- the gas-phase reaction GeMe4 → GeMe3 + Me: ωB97M(2)//PBE0-D3(BJ) bond dissociation enthalpy at 298 K 344.4 kJ/mol
- clean (111) facet of Cu, reaction SiMe2(NMe2)2 → C6H17N2Si* + H* (by C-H scission; SiMe2(NMe2)2 = bis(dimethylamino)dimethylsilane), 0.88 nm² cell: r2SCAN+rVV10 C-H distance at the transition state (a bond that the reaction breaks) 1.96 Å, lower bound on the transition state's imaginary frequency 81 cm-1, zero-point correction to the transition-state energy (relative to the separated reactants) -0.17 eV
- non-crystalline SiO2 with 4.1 surface OH groups per square nanometer, reaction O-[C3H9Si]* + Hf(MeCp)2Me(OMe) → O-Hf(MeCp)2(OMe)* + [C3H9Si]Me (Hf(MeCp)2Me(OMe) = methoxo(methyl)bis(methylcyclopentadienyl)hafnium) at a full inhibitor layer of (dimethylamino)trimethylsilane (bound by SiMe3(NMe2) + H* → SiC3H9* + C2H7N; 2.8 per nm²), less one molecule per cell,, 1.45 nm² cell, gas at 10 Pa: transition-state theory on optB88-vdW//r2SCAN+rVV10 (remark: not checked against measurements; an unconfirmed saddle; one patch of a glass that a learned potential made; the slab has a lower form; with estimated vibrations) log10 of the rate constant of the reaction from the adsorbed state in s⁻¹ (250 °C) -12.1
- interstitial F in a non-crystalline In-Ga-Zn mixed oxide (In:Ga:Zn = 3:2:1 by moles of metal), at a site where it rests at charge -1 as a fluoride ion, with F bonded to Ga at 1.93 Å, In at 2.29 Å, In at 2.58 Å, Fermi level at the conduction band minimum, against ½F2: DD-PBE0 (remark: a learned potential made the glass; not checked against measurements; one site in one model) formation energy (charge -1) -3.37 eV
- a-InGaZnO (In:Ga:Zn = 2:2:1), Ga atom (bonded to 4 O; 2.95 Å from the defect) at interstitial H (charge -1; as a hydroxyl; nearest metals Zn at 2.5 Å, Ga at 2.5 Å, In at 2.8 Å, Zn at 2.8 Å and In at 3.0 Å): LAK on r2SCAN geometries (remark: such values missed their lab check; a learned potential made the glass; metals trap two of the electrons, and in HSE06 such forms are almost never as stable as charge +1) quadrupole coupling C_Q of ⁷¹Ga -10.5 MHz
- amorphous In-Zn-O with In:Zn = 1:3, Zn atom (bonded to 5 O; 2.28 Å from the defect) at interstitial H (charge +1; as a hydroxyl; nearest metals Zn at 2.2 Å, Zn at 2.3 Å, In at 2.7 Å, In at 2.8 Å and Zn at 2.9 Å): r²SCAN (remark: such values missed their lab check; a learned potential made the glass) quadrupole coupling C_Q of ⁶⁷Zn 17.5 MHz, field-gradient asymmetry η 0.82
- the gas-phase dissociative electron attachment e⁻ + CoH(CO)2 → CoH(CO)⁻ + CO: PBE0-D3(BJ)//ωB97X-D3(BJ) (remark: not checked against measurements; the double hybrid and the other functionals disagree) thermochemical threshold energy at 0 K -0.07 eV
- Ta(110) with Bi in a quarter of its top layer: r2SCAN+rVV10 (remark: the added element's arrangement is assumed) work function 4.1 eV
- the gas-phase reaction Hf(NMe2)3(OSiH3) → Hf(NMe2)2(OSiH3) + NMe2: a collision-limit estimate on ωB97M(2)//PBE0-D3(BJ) (remark: not checked against measurements) log10 of an upper bound on the high-pressure rate constant in s⁻¹ (200 °C) -23.6, log10 of an upper bound on the high-pressure rate constant in s⁻¹ (300 °C) -15.9, log10 of an upper bound on the high-pressure rate constant in s⁻¹ (400 °C) -10.6
- GaN(0001), with three F for every four top Ga atoms, band of the Ga-F stretch of F bonded to Ga (3 modes per cell), 1.0 nm² cell: GGA-PBEsol (remark: the slab has an unscreened polarization field) mean length of the stretching bonds 1.773 Å
- decomposition of adsorbed Ir(CH2CHCH2)(CO)3 to adsorbed Ir(CH2CHCH2)(CO)2 and adsorbed CO on Al/Ir-terminated IrAl(110): harmonic transition-state theory on r2SCAN+rVV10//rev-vdW-DF2 (remark: the same calculation in rev-vdW-DF2 missed its lab check on barriers) log10 of the forward rate constant in s⁻¹ (200 °C) 7.8, log10 of the forward rate constant in s⁻¹ (300 °C) 8.7, log10 of the forward rate constant in s⁻¹ (400 °C) 9.3, log10 of the backward rate constant in s⁻¹ (300 °C, per site at unit coverages) -0.7, log10 of the reaction probability per collision from the gas (300 °C) 0.0
- polar o-HfO2 co-doped with cation-site Sc (3.12%) and anion-site H (1.56%), stress-free, one quasi-random Hf31ScO63H cell: r2SCAN+rVV10 mean Bader charge of Sc 2.11 e, mean Bader charge of Hf 2.73 e, mean Bader charge of O -1.37 e, mean Bader charge of H -0.66 e